formula; symmetry; case; method; remark; result
indium(III) phosphide (InP); F-43m; (111) coherent twin boundary, rotational twin, 3% compressive strain normal to the plane, including the work against the corresponding constant stress; r2SCAN; -; "expansion normal to the fault plane 0.012 Å; change in electron potential energy across the fault in the direction of the cation face 0.018 eV"
NH3 adsorbed on bare α-Al2O3(1-102); -; coverage 0.82 per nm², intact; r2SCAN+rVV10; -; E_ads (negative for stable adsorption) -1.76 eV
P-doped SiGe (F-43m, 6.25% of Ge sites substituted, 1.5×10²¹ cm⁻³); -; non-SOC calculation, ordered alloy host at its undoped r2SCAN lattice constants, periodic neutral impurity array; HSE06 on r2SCAN geometries; "this method missed its lab check; the sampled k-points may miss some valleys"; "optical effective mass for the same electron doping modelled by a uniform neutralising background instead of dopants 0.374 m_0; unscreened Drude plasma energy with the dopants replaced by jellium at the same free-electron density 2.32 eV"
BO* + * → B* + O* on Ni/Si-terminated NiSi(111), with * a surface site; -; -; harmonic transition-state theory on RPBE//rev-vdW-DF2; the barrier may be too low, as DFT didn't follow the whole path; "log10 of the rate constant of the forward reaction in s⁻¹ at 200 °C -0.1; log10 of the rate constant of the forward reaction in s⁻¹ at 300 °C 2.3; log10 of the rate constant of the forward reaction in s⁻¹ at 400 °C 3.9; log10 of the reverse rate constant in s⁻¹ at 300 °C, per site at unit coverages 2.8"
O⁻ production by DEA to gas-phase VOCl3 with VCl3 as the neutral fragment; -; -; B2GP-PLYP-D3(BJ)//ωB97X-D3(BJ); not checked against measurements; thermochemical threshold E_th(0 K) 5.15 eV
alpha-quartz silicon dioxide; P3221; pair made of the O vacancy and Si-site Hf, total magnetic moment 0 μB for q = +2 and 1 μB for q = +1, metastable configuration at q = +1; HISS; "it has rearranged away from the named sites; one charge is never the lowest (negative U); an unsure charge correction; one vibration describes it poorly; such barriers missed their lab check, and real ones can be far lower"; hole capture barrier from Marcus theory (initial charge state +1) 1.54 eV
polar orthorhombic (Pca21) Hf0.5Zr0.5O2 with Al on 12.5% of the cation sites, Si on 6.25% of the cation sites and compensating vacancies on 3.12% of the O sites; -; stress-free, one quasi-random Hf13Zr13Al4Si2O62 cell, single domain, axis 1 the long one and 3 along the polarization as counted from fluorite; LDA; not checked against measurements; "stiffness matrix element C44 55 GPa; stiffness matrix element C55 39 GPa; stiffness matrix element C66 94 GPa"
gaseous PhEt; -; name: ethylbenzene; ωB97X-D3(BJ); -; zero-point energy 4.310 eV
H-transfer step from adsorbed CH3C(O)CH2O to the Cu(111) surface, CH3C(O)CH2O* → CH2C(O)CH2O* + H*; -; -; r2SCAN+rVV10//rev-vdW-DF2; the same calculation in rev-vdW-DF2 missed its lab check; activation energy from the adsorbed reactant 1.14 eV
wet-chemical oxidation of the silicon–germanium bond in SiH2F–GeH3 (SiGe cluster model) by aqueous peracetic acid; -; stepwise oxidative pathway, 1 M etchant, 3 added explicit waters; ωB97M-V/SMD//B3LYP-D4; this method missed its lab check; "Gibbs free energy of the reactant complex relative to the separated reactants at 25 °C 23.3 kJ/mol; ΔG(INT) vs. separated reactants (adduct, 25 °C) 38.4 kJ/mol; Gibbs energy of the second transition state relative to the separated reactants (Si-O forms, Ge-O forms, Si-Ge breaks and O-O breaks, 25 °C) 73.2 kJ/mol; Gibbs free energy of the product complex relative to the separated reactants at 25 °C -448.3 kJ/mol"
gas-phase ion-pair process e⁻ + Nb(SH)5 → Nb(SH)4⁺ + SH⁻ + e⁻; -; -; B2GP-PLYP-D3(BJ)//ωB97X-D3(BJ); not checked against measurements; thermochemical threshold E_th(0 K) 7.15 eV
bare Mo(110); -; "reaction Mo(CO)6 → Mo(CO)5* + CO* at a full inhibitor layer of pivalic acid (bound by tBuCOOH → C5H9O* + O* + ½ H2; 2.6 per nm²), 1.54 nm² cell, gas at 10 Pa"; transition-state theory on optB88-vdW//r2SCAN+rVV10; "not checked against measurements; with estimated vibrations"; "log10 of the net turnover frequency in s⁻¹ at 150 °C, neglecting competing reactions -28.9; log10 of the net turnover frequency in s⁻¹ at 250 °C, neglecting competing reactions -24.1; log10 of the net turnover frequency in s⁻¹ at 350 °C, neglecting competing reactions -20.8"
free-standing (110) film of 12 cation layers cut from zinc blende (F-43m) AlN; -; orientation given in the axes of a 4.4 × 4.4 × 4.4 Å cell, both faces clean; r2SCAN+rVV10; this method missed its lab check; "percent change in the distance between cation planes 1 and 2 with respect to the bulk (counting inward from each surface and averaging the two) -15.5 %; percent change in the distance between cation planes 2 and 3 with respect to the bulk (counting inward from each surface and averaging the two) 3.9 %; percent change in the distance between cation planes 3 and 4 with respect to the bulk (counting inward from each surface and averaging the two) -1.0 %; percent change in the distance between cation planes 4 and 5 with respect to the bulk (counting inward from each surface and averaging the two) 0.4 %; percent change in the distance between cation planes 5 and 6 with respect to the bulk (counting inward from each surface and averaging the two) -0.1 %; percent change in the distance between cation planes 6 and 7 with respect to the bulk (counting inward from each surface and averaging the two) 0.1 %"
second transition state in the aqueous cleavage of the Ge-S bond of Ge(OH)3-SGeH3 (a cluster model of sulfur-passivated germanium) by F⁻; -; "3 further explicit waters, etchant at 1 mol/L, associative path; at this point: Ge-S breaks"; B3LYP-D4/C-PCM; -; "Ge–S distance to the leaving group 3.202 Å; imaginary frequency magnitude 53 cm⁻¹"
gaseous Fe(iPr-fmd)2; -; iPr-fmd: N,N'-diisopropylformamidinato; ωB97M(2)//PBE0-D3(BJ); -; E(triplet) − E(quintet) 5.9 kJ/mol
gas-phase dissociative electron attachment e⁻ + SiMe2(OSiH3) → SiMe2⁻ + SiH3O; -; -; PBE0-D3(BJ)//ωB97X-D3(BJ); not checked against measurements; thermochemical threshold E_th(0 K) 4.01 eV